At the r2SCAN+U level, InVO(PO4) (P-1, no. 2) shows a magnetic moment of 0.00 μB/atom. According to DFT (r2SCAN), Y3CSe (C2/c) has a magnetic moment of 0.04 μB/atom. At the r2SCAN+U level, the indium chromium fluoride In3CrF6 (R-3, no. 148) shows a magnetic moment of 0.30 μB/atom. According to r2SCAN+U, LiCoP2O7 (P21, no. 4) has a magnetic moment of 0.00 μB/atom.